Simulation summary

Within r²SCAN, from the Fermi surface, Ni<sub>25</sub>Si<sub>9</sub> (space group P-3) is found to have a mean plasma frequency of 2.32 eV. Within r²SCAN, a (21-30) slab of Ti<sub>2</sub>Ga (space group P6<sub>3</sub>/mmc) is found to have a work function of 4.04 eV. GeSiSe<sub>3</sub> (space group C2/m) was studied in vdW-DF3-opt2, where its formation energy equals -0.28 eV per atom. ZnAlSbTe (space group Pmm2) was studied in r²SCAN+rVV10, where its volume equals 28.7 Å³ per atom.